Computed values

Compound & Symmetry & Case & Functional & Width of the defect's emission band at half its height, at 300 K [eV] & Defect's Huang-Rhys factor \\
\hline
4H-S$_2$Sn & No. 186 & Rh atom occupying a Sn lattice site (RhSn) & the study of a defect (r2SCAN+rVV10, along one configuration coordinate) & 0.30 & 10.1 \\